Calculated properties

[DFT-PBEsol] ordered Cd0.2Mg0.8O (space group I-4m2, tetragonal), shear strain of +2.25% between the [001] and [100] directions: calculated energy gap = 1.80 eV
[rev-vdW-DF2] Cu3AuN (space group Pm-3m): calculated energy gap = 0.00 eV